{"compound": "amorphous Al2O3 surface at a coverage of 7.2 OH per nm²", "system": "surface Al atom (bonded to 4 O; 3.0 Å below the adsorbate-free surface's top heavy atom) beside the adsorbed product of the step O-H* + InMe3 → O-InMe2* + CH4, coverage = 0.90/nm2", "method": "PBEsol ΔSCF on r2SCAN+rVV10 geometries", "remark": "its lab check passed, but had no case like this; one small patch, and a learned potential made the glass; the surface is metastable, as it has a lower form; the product may have lower forms", "Al 2p3/2 core-level shift with respect to the substrate line [eV]": 0.47}
{"compound": "AlN(10-10), with one F on each top Al and one H on each top N", "system": "surface Al atom (bonded to 3 N, and to Cl of the adsorbate; 1.5 Å below the adsorbate-free surface's top heavy atom) beside reacted SiH2Cl2 (split into ClFH2Si (with F from the slab, with no bond to the surface) and Cl (on Al)), coverage = 1.08/nm2", "method": "HSE06 ΔSCF on r2SCAN+rVV10 geometries", "remark": "its lab check passed, but had no case like this; other products may be lower", "Al 2p3/2 core-level shift with respect to the substrate line [eV]": 0.36}
{"compound": "clean (100) surface of MgO", "system": "Al atom (in C2H6Al; bonded to 2 C, and to 2 O and 2 Mg of the surface) of the adsorbed product of the step AlMe3 → AlMe2* + Me*, coverage = 0.71/nm2", "method": "HSE06 ΔSCF on r2SCAN+rVV10 geometries", "remark": "not checked against measurements; the product may have lower forms", "Al 2p3/2 core-level shift vs. Al bonded to 3 C in gas-phase Al(CH3)3 [eV]": -2.01}
{"compound": "bare Ta(110)", "system": "Al atom (in C2H5Al; bonded to 2 C, and to 3 Ta of the surface) of reacted AlMe2Cl (split into C2H5Al (on Ta), H (on Ta) and Cl (on Ta)), coverage 0.81 per nm²", "method": "RPBE ΔSCF on r2SCAN+rVV10 geometries", "remark": "not checked against measurements; other products may be lower", "ΔBE(Al 2p3/2) vs. Al bonded to 2 C and Cl in AlMe2Cl(g) (adsorbate-free surface work function added) [eV]": -3.17}
{"compound": "NH/TiN(111) (1 ML, bulk-continuation N sites)", "system": "Al atom (bonded to 3 C, and to N of the surface) of intact adsorbed AlEt3, coverage = 1.08/nm2", "method": "PBEsol ΔSCF on r2SCAN+rVV10 geometries", "remark": "not checked against measurements; an idealized termination; the hole is probably overscreened in this small cell", "core-level Al 2p3/2 binding-energy shift (relative to Al bonded to 3 C in gaseous AlEt3, after adding the adsorbate-free surface's work function) [eV]": -3.93}
{"compound": "SiO2(101) (α-cristobalite, single SiOH: 4.9 nm⁻²)", "system": "Al atom (in CH4Al; bonded to H and C, and to 2 O of the surface) of the adsorbed product of the step O-AlMe(OiPr)* → O-AlHMe* + Me2C=O (earlier: AlMe2(OiPr) monomer binds at O-H and loses Me as CH4), coverage = 0.61/nm2", "method": "HSE06 ΔSCF on r2SCAN+rVV10 geometries", "remark": "not checked against measurements; the product may have lower forms", "ΔE_b(Al 2p3/2) relative to the Al site with bonds to O and 2 C in an isolated Me2Al(OiPr) molecule [eV]": -0.13}
{"compound": "uncovered (110) face of copper", "system": "Al atom (in C2H6Al; bonded to 2 C, and to 5 Cu of the surface) of the adsorbed product of the step AlMe3 → AlMe2* + Me*, coverage = 0.93/nm2", "method": "PBEsol ΔSCF on r2SCAN+rVV10 geometries", "remark": "not checked against measurements; the product may have lower forms", "core-level Al 2p3/2 binding-energy shift (relative to Al bonded to 3 C in gaseous AlMe3, after adding the adsorbate-free surface's work function) [eV]": -2.12}
{"compound": "bare cubic TaN(100), distorted", "system": "Al atom (bonded to 3 C, and to N of the surface) of intact adsorbed AlEt3, coverage 0.65 per nm²", "method": "r2SCAN ΔSCF on r2SCAN+rVV10 geometries", "remark": "not checked against measurements; the thin slab distorts; the surface is metastable, as it has a lower form; the slab is probably too thin, so it may be 0.4 eV off", "core-level Al 2p3/2 binding-energy shift (relative to Al bonded to 3 C in gaseous AlEt3, after adding the adsorbate-free surface's work function) [eV]": -2.12, "initial-state part of the Al 2p3/2 shift (relative to Al bonded to 3 C in gaseous AlEt3, after adding the adsorbate-free surface's work function) [eV]": 0.12, "final-state (screening) part of the Al 2p3/2 shift (relative to Al bonded to 3 C in gaseous AlEt3, after adding the adsorbate-free surface's work function) [eV]": -2.24}
{"compound": "gaseous aluminium triiodide (AlI3)", "system": "Al atom (bonded to 3 I), isolated molecule", "method": "all-electron r2SCAN ΔSCF on r2SCAN+rVV10 geometries", "remark": "its lab check passed, but lacked some of these elements", "ΔE_B(Al 2p3/2) relative to Al bound to 3 Cl in AlCl3(g) [eV]": -0.92}
{"compound": "bare TiSi2 (001) substrate (C54 phase)", "system": "Al atom (in CH3AlCl2; bonded to C and 2 Cl, and to 2 Si and 2 Ti of the surface) of reacted AlMeCl2 (inserted into a surface bond), coverage = 0.64/nm2", "method": "r2SCAN ΔSCF on r2SCAN+rVV10 geometries", "remark": "not checked against measurements; the thin slab distorts; the surface is metastable, as it has a lower form; other products may be lower", "core-level Al 2p3/2 binding-energy shift (relative to Al bonded to C and 2 Cl in gaseous AlMeCl2, after adding the adsorbate-free surface's work function) [eV]": -3.60, "initial-state part of the Al 2p3/2 shift (relative to Al bonded to C and 2 Cl in gaseous AlMeCl2, after adding the adsorbate-free surface's work function) [eV]": -0.30, "final-state (screening) part of the Al 2p3/2 shift (relative to Al bonded to C and 2 Cl in gaseous AlMeCl2, after adding the adsorbate-free surface's work function) [eV]": -3.30}
{"compound": "amorphous HfO2 surface at a coverage of 6.7 OH per nm²", "system": "Al atom (in C4H10AlO; bonded to O and C, and to 2 O of the surface) of the adsorbed product of the step O-H* + AlMe2(OiPr) → O-AlMe(OiPr)* + CH4, coverage = 0.84/nm2", "method": "HSE06 ΔSCF on r2SCAN+rVV10 geometries", "remark": "not checked against measurements; one small patch, and a learned potential made the glass; the product may have lower forms", "ΔE_b(Al 2p3/2) relative to the Al site with bonds to O and 2 C in an isolated Me2Al(OiPr) molecule [eV]": -1.50}